crystal, space group, functional, remark, largest local moment [μB], spontaneous magnetization [T], energy change from FM to the most stable non-FM ordering [meV per magnetic atom]
Ca4FeO5, R-3m, r²SCAN+U, -, 3.54, 0.00, -13
CuSnF6, P-1, DFT-r2SCAN, the magnetic order is undecided, 0.80, 0.00, 0.0